First-principles data

crystal, symmetry, system, method, remark, EA [eV], measured
Hf₂SnSe₆, -, two-dimensional crystal, HSE06 hybrid DFT, -, 5.51, -
CdHg₂STe₂, "Cmc2₁, #36", "(100) face, 13.3 Å film", rVV10, -, 4.65, -
YInSnBr6, P312, "(11-20) surface, 7.4 Å film", HSE06 hybrid DFT, -, 2.76, -
ErSeI, Pmmn, "sheet, 2 layers", r2SCAN+D3(BJ), not the ground state, 5.53, -
SrMgZn₂F₈, "Cmmm, #65", "(010) face, 7.0 Å film", HSE06 hybrid DFT, -, 2.59, -
LaPdAs, "P6₃/mmc, #194", "(11-20) face, 6.5 Å film", HSE06 hybrid DFT, doubtful: this k-mesh is coarse for a metal, 3.45, -
In2AlN3, P-3m1, "(11-20) surface, 9.4 Å film", HSE06 hybrid DFT, -, 4.68, -
SnHg3Se4, I-42m, "(100) surface, 15.7 Å film", WC, -, 4.27, -
K2LiInAs2, Cmce, "(010) surface, 7.8 Å film", HSE06 hybrid DFT, -, 1.18, -
bismuth telluride chloride, "P6₃mc, #186", "two-dimensional crystal, 3 layers", rev-vdW-DF2, doubtful, 4.21, -
Mg₂MnCl₆, -, two-dimensional crystal, HISS, -, 2.50, -
RbLaSe₂, "R-3m, #166", "(11-20) face, 17.6 Å film", r2SCAN meta-GGA, -, 2.09, -
MgPbSnSe₃, "P3m1, #156", "(11-20) face, 4.1 Å film", HSE06 hybrid DFT, -, 2.93, -
LuSeO3F, P21/m, "(010) surface, 6.9 Å film", HISS, -, 1.53, -
BaLaNO, "Pca2₁, #29", "(010) face, 8.6 Å film", r2SCAN+rVV10, -, 0.93, -
pyrite-type ruthenium diselenide, -, "(001) face, 6.0 Å film", r2SCAN meta-GGA, -, 4.26, -
TlCdF₂Br, "P4mm, #99", "two-dimensional crystal, 1 layer", HSE12s, doubtful, 1.74, -
molybdenum dioxydichloride, "Cc, #9", "two-dimensional crystal, 2 layers", HISS, -, 5.86, -
Zr₂TiO₆, "P4₂/mnm, #136", "(101) face, 8.5 Å film", HISS, -, 3.15, -
InAlBSb3, Imm2, "(010) surface, 4.2 Å film", r2SCAN+D3(BJ), -, 3.89, -
ordered In₀.₈Al₀.₂P₀.₂Sb₀.₈, "Imm2, #44", "(100) face, 6.7 Å film", r2SCAN meta-GGA, -, 4.42, -
ordered Mg₀.₅Cd₀.₅O, "Pmmn, #59", "(010) face, 9.0 Å film", DFT (PBEsol), -, 3.72, -
Ba₂AuN, "R3m, #160", "(11-20) face, 6.0 Å film", DFT (PBEsol), -, 2.04, -
PbCd4Te5, Imm2, "(100) surface, 6.9 Å film", DFT (PBEsol), -, 3.78, -
LiAuS₂, "C2/m, #12", "(010) face, 12.4 Å film", HSE06 hybrid DFT, -, 4.01, -
strontium tin oxide, "Cmcm, #63", "(110) face, 9.2 Å film", HISS, -, 2.33, -
CuCdAlS₃, "Cm, #8", "(010) face, 3.8 Å film", r2SCAN meta-GGA, -, 3.41, -
germanium ditelluride, "I-42d, #122", "(110) face, 8.2 Å film", HSEsol+SOC, -, 4.18, -
ZrSnS4, P21, "(100) surface, 12.5 Å film", r2SCAN+D3(BJ)-ATM, -, 5.91, -
Ga₃SeS₂, "Cm, #8", "two-dimensional crystal, 2 layers", HISS, doubtful, 3.27, -
cadmium(II) selenide, "P4₂/mnm, #136", "(001) face, 10.8 Å film", DFT (PBEsol), -, 4.40, CdSe (P63mc): electron affinity 4.95 eV (approximate value)
BeCd₄SSe₄, "R3m, #160", "(11-20) face, 6.2 Å film", HSE06 hybrid DFT, -, 3.72, -